Calculated properties

WSi (P4/nmm) was studied in r2SCAN, where its unit cell dimension a equals 3.170 angstrom, its lattice constant c equals 5.581 angstrom, its D_calc equals 12.55 g/cm³ and its nearest-neighbor distance averaged over all atoms equals 2.568 angstrom.
Ti3B2O (C2/m) was studied in r2SCAN+D3(BJ)-ATM, where its electronic DOS in a window of about ±0.4 eV centered on the Fermi energy equals 0.255 states/eV per atom.